Simulation summary

* HgCdTe2 (P-4m2), (1,1) superlattice: DFT-LDA volume 33.4 Å³/atom
* PtBr2ClI (C2/m): rev-vdW-DF2 volume 27.6 Å³/atom
* Cu2PdCoN (P4/mmm): MACE-MPA-0 (machine-learned potential) volume 11.3 Å³/atom
* SnPb3SeTe3 (P4/mmm), (001) in-plane biaxial strain of +1%: PET-OMat-S (machine-learned potential) volume 34.1 Å³/atom
* Pd3PtSr2 (R-3m), (10-10) in-plane biaxial strain of +0.8%: HSE06 hybrid DFT volume 20.5 Å³/atom
* CsBaF3 (R3c): DFT (PBEsol) volume 24.3 Å³/atom
* InAl2PAs2 (I-4m2), -2% uniaxial strain along [110]: DFT-LDA volume 22.9 Å³/atom
* Ag2CuAl (P2/m): r2SCAN meta-GGA volume 15.3 Å³/atom